DFT results

We ran r²SCAN+rVV10 with HSE06 band edges on the interface between rhodium (001) and zirconium silicate (101) and found that its electron barrier is 3.18 eV.
We ran r²SCAN+rVV10 with HSE06 band edges on the titanium monoboride (101) [Pnma]/lithium antimonide (111) [Fm3̄m] interface (remark: this method failed a lab check: a barrier's change between two metals on one substrate) and found that its electron barrier is 0.309 eV and its hole barrier is 0.719 eV.
When Mo(110) on ZnO(11−20) (wurtzite structure) is calculated with r²SCAN+rVV10 with HSE06 band edges, the electron barrier is -0.451 eV.
When the actinium (111) [Fm3̄m]/KNdTe₂ (0001) [R3̄m] interface is calculated with r²SCAN+rVV10 with HSE06 band edges (remark: this method failed a lab check: a barrier's change between two metals on one substrate; 4f levels left out), the electron barrier is 0.505 eV and the hole barrier is 1.08 eV.
When the nickel arsenide (101̄1) [P6₃/mmc]/zinc sulfide (110) [F4̄3m] interface is calculated with r²SCAN+rVV10 with HSE06 band edges (remark: this method failed a lab check: a barrier's change between two metals on one substrate), the electron barrier is 1.63 eV and the hole barrier is 1.78 eV.
When an osmium/germanium (110) stack is calculated with r²SCAN with HSE06 band edges (remark: this method failed a lab check: a barrier's change between two nitrides or other such compounds on Si or Ge), the electron barrier is 0.332 eV and the hole barrier is 0.321 eV. As measured, Os on Ge has a Schottky barrier for electrons of 0.4 eV (300 K, n-type, highest reported value).
We ran r²SCAN+rVV10 with HSE06 band edges on the sodium (100) [Im3̄m]/germanium (100) [Fd3̄m] interface (remark: this method failed a lab check: a barrier's change between two metals on one substrate) and found that its electron barrier is 0.558 eV and its hole barrier is 0.113 eV.
When Fm-3m Ag(111) on R-3c AlF3(01-12) is calculated with r²SCAN+rVV10 with HSE06 band edges (remark: this method failed a lab check: a barrier's change between two metals on one substrate), the electron barrier is 1.87 eV and the hole barrier is 8.87 eV.
We ran r²SCAN with HSE06 band edges on a hafnium carbide/zinc telluride (001) stack (remark: this method failed a lab check: a barrier's change between two contacts on one III–V crystal; this method failed a lab check: a barrier's change between two nitrides or other such compounds on Si or Ge) and found that its electron barrier is 0.755 eV and its hole barrier is 1.20 eV.
When the pentatungsten trisilicide (100) [I4/mcm]/AlGaN₂ (010) [Pmc2₁] [wurtzite (10-10)] interface is calculated with r²SCAN+rVV10 with HSE06 band edges (remark: this method failed a lab check: a barrier's change between two metals on one substrate), the electron barrier is 1.69 eV and the hole barrier is 2.70 eV.
When the zinc (0001) [P6₃/mmc]/aluminum nitride (101̄0) [P6₃mc] interface is calculated with r²SCAN+rVV10 with HSE06 band edges (remark: this method failed a lab check: a barrier's change between two metals on one substrate), the electron barrier is 2.69 eV and the hole barrier is 2.96 eV.
We ran r²SCAN with hybrid band edges on the a-P₂Si₂O₉/gallium nitride heterojunction (remark: a learned potential made the glass; this method failed a lab check: barrier for electrons) and found that its electron barrier is 4.27 eV.
When Fm-3m Al(111) on F-43m GaSb(111)B, fit 4 is calculated with r²SCAN+rVV10 with HSE06 band edges (remark: this method failed a lab check: a barrier's change between two metals on one substrate), the electron barrier is 0.714 eV and the hole barrier is -0.0992 eV. Experimentally, Al on GaSb has a Schottky barrier for electrons of 0.6 eV (300 K, n-type; average where reported values spread).
When the ruthenium dioxide (110) [P4₂/mnm]/aluminum nitride (101̄0) [P6₃mc] interface is calculated with r²SCAN+rVV10 with HSE06 band edges (remark: this method failed a lab check: a barrier's change between two metals on one substrate), the electron barrier is 3.74 eV and the hole barrier is 1.90 eV.
We ran r²SCAN+rVV10 with HSE06 band edges on P4/mmm FePt(001) on Pm-3m SrTiO3(100) (remark: this method failed a lab check: a barrier's change between two metals on one substrate) and found that its electron barrier is 0.722 eV and its hole barrier is 2.61 eV.
When Nb on BeTe(110) is calculated with r²SCAN with HSE06 band edges (remark: this method failed a lab check: a barrier's change between two contacts on one III–V crystal; this method failed a lab check: a barrier's change between two nitrides or other such compounds on Si or Ge), the electron barrier is 1.27 eV and the hole barrier is 1.14 eV.
When the titanium (0001) [P6₃/mmc]/potassium oxide (111) [Fm3̄m] interface, coincidence cell 2 is calculated with r²SCAN+rVV10 with HSE06 band edges (remark: this method failed a lab check: a barrier's change between two metals on one substrate), the electron barrier is 2.56 eV and the hole barrier is 0.659 eV.
When the titanium nitride (100) [Fm3̄m]/boron arsenide (100) [F4̄3m] interface is calculated with r²SCAN+rVV10 with HSE06 band edges (remark: this method failed a lab check: a barrier's change between two metals on one substrate), the electron barrier is 1.56 eV and the hole barrier is 0.195 eV.
We ran r²SCAN+rVV10 with HSE06 band edges on the zirconium monotelluride (101̄1) [P6̄m2]/gallium nitride (101̄0) [P6₃mc] interface, coincidence cell 2 (remark: this method failed a lab check: a barrier's change between two metals on one substrate) and found that its electron barrier is 0.483 eV and its hole barrier is 2.72 eV.
We ran r²SCAN+rVV10 with HSE06 band edges on the titanium monosilicide (110) [Pnma]/potassium sulfide (110) [Fm3̄m] interface (remark: this method failed a lab check: a barrier's change between two metals on one substrate) and found that its electron barrier is 0.788 eV and its hole barrier is 2.57 eV.
We ran r²SCAN+rVV10 with HSE06 band edges on the interface between titanium aluminide (101) and polar orthorhombic hafnia-structured hafnium oxide (210) and found that its electron barrier is 1.81 eV.
When the lanthanum tristannide (100) [Pm3̄m]/potassium bromide (100) [Fm3̄m] interface is calculated with r²SCAN+rVV10 with HSE06 band edges (remark: this method failed a lab check: a barrier's change between two metals on one substrate), the electron barrier is 1.07 eV and the hole barrier is 4.45 eV.
We ran r²SCAN with HSE06 band edges on a titanium/Ga₂AsSb (110) stack (remark: this method failed a lab check: a barrier's change between two contacts on one III–V crystal; this method failed a lab check: a barrier's change between two nitrides or other such compounds on Si or Ge) and found that its electron barrier is 0.0910 eV and its hole barrier is 0.321 eV.
When the cobalt (101̄1) [P6₃/mmc]/magnesium tungstate (010) [P2/c] interface is calculated with r²SCAN+rVV10 with HSE06 band edges (remark: this method failed a lab check: a barrier's change between two metals on one substrate), the electron barrier is 0.499 eV and the hole barrier is 4.31 eV.